rhodonite (MnSiO<sub>3</sub>) by r²SCAN+U → root mean square displacement (RMSD) of Mn along the crystallographic a axis at 298 K 0.092 Å, √⟨u_b²⟩ of Mn at 298 K 0.090 Å, root mean square atomic displacement (Mn, ∥ c, 298 K) 0.090 Å, root mean square displacement (RMSD) of Si along the crystallographic a axis at 298 K 0.071 Å, √⟨u_b²⟩ of Si at 298 K 0.073 Å, root mean square atomic displacement (Si, ∥ c, 298 K) 0.070 Å
Ho<sub>2</sub>ZnS<sub>4</sub> (space group Pnma, orthorhombic) by r2SCAN → root mean square displacement (RMSD) of Ho along the crystallographic a axis at 298 K 0.094 Å, √⟨u_b²⟩ of Ho at 298 K 0.091 Å, root mean square atomic displacement (Ho, ∥ c, 298 K) 0.097 Å, root mean square displacement (RMSD) of Zn along the crystallographic a axis at 298 K 0.122 Å, √⟨u_b²⟩ of Zn at 298 K 0.121 Å, root mean square atomic displacement (Zn, ∥ c, 298 K) 0.087 Å
Sr<sub>4</sub>FePtO<sub>8</sub> (space group Cmmm, orthorhombic) by r²SCAN+U → root mean square displacement (RMSD) of Pt along the crystallographic a axis at 298 K 0.050 Å, √⟨u_b²⟩ of Pt at 298 K 0.056 Å, root mean square atomic displacement (Pt, ∥ c, 298 K) 0.050 Å, root mean square displacement (RMSD) of O along the crystallographic a axis at 298 K 0.098 Å, √⟨u_b²⟩ of O at 298 K 0.101 Å, root mean square atomic displacement (O, ∥ c, 298 K) 0.098 Å
Gd<sub>2</sub>MoO<sub>3</sub>(SeO<sub>3</sub>)<sub>3</sub> (space group P-1, triclinic) by r2SCAN → root mean square displacement (RMSD) of Se along the crystallographic a axis at 298 K 0.074 Å, √⟨u_b²⟩ of Se at 298 K 0.072 Å, root mean square atomic displacement (Se, ∥ c, 298 K) 0.081 Å, root mean square displacement (RMSD) of O along the crystallographic a axis at 298 K 0.092 Å, √⟨u_b²⟩ of O at 298 K 0.097 Å, root mean square atomic displacement (O, ∥ c, 298 K) 0.097 Å
La<sub>3</sub>VO<sub>6</sub> (space group Cmc2<sub>1</sub>, orthorhombic) by r²SCAN+U → root mean square displacement (RMSD) of La along the crystallographic a axis at 298 K 0.075 Å, √⟨u_b²⟩ of La at 298 K 0.077 Å, root mean square atomic displacement (La, ∥ c, 298 K) 0.072 Å, root mean square displacement (RMSD) of V along the crystallographic a axis at 298 K 0.086 Å, √⟨u_b²⟩ of V at 298 K 0.077 Å, root mean square atomic displacement (V, ∥ c, 298 K) 0.064 Å
Ca<sub>6</sub>Sn<sub>2</sub>Ge (space group P-62m, hexagonal) by r2SCAN → root mean square atomic displacement (Ca, ∥ c, 298 K) 0.118 Å, rms displacement of Ca perpendicular to c at 298 K 0.117 Å, root mean square atomic displacement (Sn, ∥ c, 298 K) 0.120 Å, rms displacement of Sn perpendicular to c at 298 K 0.099 Å, root mean square atomic displacement (Ge, ∥ c, 298 K) 0.090 Å, rms displacement of Ge perpendicular to c at 298 K 0.120 Å
SrZn(SO4)2 (space group R-3) by r2SCAN → root mean square atomic displacement (Sr, ∥ c, 298 K) 0.117 Å, rms displacement of Sr perpendicular to c at 298 K 0.100 Å, root mean square atomic displacement (Zn, ∥ c, 298 K) 0.093 Å, rms displacement of Zn perpendicular to c at 298 K 0.089 Å, root mean square atomic displacement (S, ∥ c, 298 K) 0.084 Å, rms displacement of S perpendicular to c at 298 K 0.074 Å
CaPdSeO<sub>6</sub> (space group P312, trigonal) by r2SCAN → root mean square atomic displacement (Ca, ∥ c, 298 K) 0.074 Å, rms displacement of Ca perpendicular to c at 298 K 0.083 Å, root mean square atomic displacement (Pd, ∥ c, 298 K) 0.070 Å, rms displacement of Pd perpendicular to c at 298 K 0.053 Å, root mean square atomic displacement (Se, ∥ c, 298 K) 0.071 Å, rms displacement of Se perpendicular to c at 298 K 0.054 Å
LiVO<sub>2</sub> (space group C2/m, monoclinic) by r²SCAN+U → root mean square displacement (RMSD) of O along the crystallographic a axis at 298 K 0.072 Å, √⟨u_b²⟩ of O at 298 K 0.068 Å, root mean square atomic displacement (O, ∥ c, 298 K) 0.074 Å
Sr<sub>2</sub>FeAlO<sub>6</sub> (space group P4/mmm, tetragonal) by r²SCAN+U → root mean square atomic displacement (Sr, ∥ c, 298 K) 0.072 Å, rms displacement of Sr perpendicular to c at 298 K 0.072 Å, root mean square atomic displacement (Fe, ∥ c, 298 K) 0.052 Å, rms displacement of Fe perpendicular to c at 298 K 0.054 Å, root mean square atomic displacement (Al, ∥ c, 298 K) 0.065 Å, rms displacement of Al perpendicular to c at 298 K 0.061 Å
La<sub>4</sub>MnSi<sub>3</sub>O<sub>13</sub> (space group P6<sub>3</sub>, hexagonal) by r²SCAN+U → root mean square atomic displacement (La, ∥ c, 298 K) 0.068 Å, rms displacement of La perpendicular to c at 298 K 0.073 Å, root mean square atomic displacement (Mn, ∥ c, 298 K) 0.074 Å, rms displacement of Mn perpendicular to c at 298 K 0.091 Å, root mean square atomic displacement (Si, ∥ c, 298 K) 0.069 Å, rms displacement of Si perpendicular to c at 298 K 0.066 Å
MnHC<sub>2</sub>O<sub>3</sub> (space group P2<sub>1</sub>/c, monoclinic) by r2SCAN → root mean square displacement (RMSD) of Mn along the crystallographic a axis at 298 K 0.109 Å, √⟨u_b²⟩ of Mn at 298 K 0.095 Å, root mean square atomic displacement (Mn, ∥ c, 298 K) 0.121 Å, root mean square displacement (RMSD) of H along the crystallographic a axis at 298 K 0.194 Å, √⟨u_b²⟩ of H at 298 K 0.168 Å, root mean square atomic displacement (H, ∥ c, 298 K) 0.145 Å
PbAl(OH)<sub>2</sub>F<sub>3</sub> (space group P-1, triclinic) by r²SCAN+rVV10 → root mean square displacement (RMSD) of O along the crystallographic a axis at 298 K 0.087 Å, √⟨u_b²⟩ of O at 298 K 0.114 Å, root mean square atomic displacement (O, ∥ c, 298 K) 0.096 Å, root mean square displacement (RMSD) of H along the crystallographic a axis at 298 K 0.114 Å, √⟨u_b²⟩ of H at 298 K 0.162 Å, root mean square atomic displacement (H, ∥ c, 298 K) 0.163 Å
CuHgSeCl (space group Pbam, orthorhombic) by r2SCAN → root mean square displacement (RMSD) of Cu along the crystallographic a axis at 298 K 0.188 Å, √⟨u_b²⟩ of Cu at 298 K 0.152 Å, root mean square atomic displacement (Cu, ∥ c, 298 K) 0.150 Å, root mean square displacement (RMSD) of Hg along the crystallographic a axis at 298 K 0.149 Å, √⟨u_b²⟩ of Hg at 298 K 0.174 Å, root mean square atomic displacement (Hg, ∥ c, 298 K) 0.164 Å
La<sub>4</sub>Ti<sub>3</sub>O<sub>12</sub> (space group R-3, rhombohedral) by r2SCAN → root mean square atomic displacement (La, ∥ c, 298 K) 0.081 Å, rms displacement of La perpendicular to c at 298 K 0.076 Å, root mean square atomic displacement (Ti, ∥ c, 298 K) 0.063 Å, rms displacement of Ti perpendicular to c at 298 K 0.062 Å, root mean square atomic displacement (O, ∥ c, 298 K) 0.094 Å, rms displacement of O perpendicular to c at 298 K 0.087 Å
SrNiGe2 (space group Cmcm) by r2SCAN → root mean square displacement (RMSD) of Ge along the crystallographic a axis at 298 K 0.101 Å, √⟨u_b²⟩ of Ge at 298 K 0.082 Å, root mean square atomic displacement (Ge, ∥ c, 298 K) 0.083 Å
Cu<sub>2</sub>ZnSnS<sub>4</sub> (space group P-42m, tetragonal) by r2SCAN → root mean square atomic displacement (Cu, ∥ c, 298 K) 0.126 Å, rms displacement of Cu perpendicular to c at 298 K 0.123 Å, root mean square atomic displacement (Zn, ∥ c, 298 K) 0.107 Å, rms displacement of Zn perpendicular to c at 298 K 0.105 Å, root mean square atomic displacement (Sn, ∥ c, 298 K) 0.090 Å, rms displacement of Sn perpendicular to c at 298 K 0.089 Å
Sr<sub>2</sub>CaMoO<sub>6</sub> (space group P2<sub>1</sub>/c, monoclinic) by r2SCAN → root mean square displacement (RMSD) of Mo along the crystallographic a axis at 298 K 0.062 Å, √⟨u_b²⟩ of Mo at 298 K 0.062 Å, root mean square atomic displacement (Mo, ∥ c, 298 K) 0.062 Å, root mean square displacement (RMSD) of O along the crystallographic a axis at 298 K 0.094 Å, √⟨u_b²⟩ of O at 298 K 0.096 Å, root mean square atomic displacement (O, ∥ c, 298 K) 0.096 Å
hexagonal Cs<sub>2</sub>NaFeF<sub>6</sub> (space group R-3m, rhombohedral) by r²SCAN+U → root mean square atomic displacement (Cs, ∥ c, 298 K) 0.135 Å, rms displacement of Cs perpendicular to c at 298 K 0.123 Å, root mean square atomic displacement (Na, ∥ c, 298 K) 0.109 Å, rms displacement of Na perpendicular to c at 298 K 0.117 Å, root mean square atomic displacement (Fe, ∥ c, 298 K) 0.093 Å, rms displacement of Fe perpendicular to c at 298 K 0.097 Å
Ba<sub>4</sub>Ti<sub>3</sub>O<sub>10</sub> (space group Fmm2, orthorhombic) by r2SCAN → root mean square displacement (RMSD) of O along the crystallographic a axis at 298 K 0.083 Å, √⟨u_b²⟩ of O at 298 K 0.080 Å, root mean square atomic displacement (O, ∥ c, 298 K) 0.084 Å
Nd<sub>3</sub>TaO<sub>7</sub> (space group C222<sub>1</sub>, orthorhombic) by r2SCAN → root mean square displacement (RMSD) of Nd along the crystallographic a axis at 298 K 0.078 Å, √⟨u_b²⟩ of Nd at 298 K 0.069 Å, root mean square atomic displacement (Nd, ∥ c, 298 K) 0.065 Å, root mean square displacement (RMSD) of Ta along the crystallographic a axis at 298 K 0.067 Å, √⟨u_b²⟩ of Ta at 298 K 0.056 Å, root mean square atomic displacement (Ta, ∥ c, 298 K) 0.058 Å
LaAl<sub>4</sub> (space group I4/mmm, tetragonal) by r2SCAN → root mean square atomic displacement (La, ∥ c, 298 K) 0.102 Å, rms displacement of La perpendicular to c at 298 K 0.090 Å, root mean square atomic displacement (Al, ∥ c, 298 K) 0.099 Å, rms displacement of Al perpendicular to c at 298 K 0.105 Å
AgVP<sub>2</sub>Se<sub>6</sub> (space group P1, triclinic) by r²SCAN+rVV10 → root mean square displacement (RMSD) of P along the crystallographic a axis at 298 K 0.094 Å, √⟨u_b²⟩ of P at 298 K 0.094 Å, root mean square atomic displacement (P, ∥ c, 298 K) 0.112 Å, root mean square displacement (RMSD) of Se along the crystallographic a axis at 298 K 0.109 Å, √⟨u_b²⟩ of Se at 298 K 0.109 Å, root mean square atomic displacement (Se, ∥ c, 298 K) 0.123 Å
Zr<sub>3</sub>AlC (space group Cmcm, orthorhombic) by r2SCAN → root mean square displacement (RMSD) of Zr along the crystallographic a axis at 298 K 0.063 Å, √⟨u_b²⟩ of Zr at 298 K 0.065 Å, root mean square atomic displacement (Zr, ∥ c, 298 K) 0.064 Å, root mean square displacement (RMSD) of Al along the crystallographic a axis at 298 K 0.093 Å, √⟨u_b²⟩ of Al at 298 K 0.078 Å, root mean square atomic displacement (Al, ∥ c, 298 K) 0.072 Å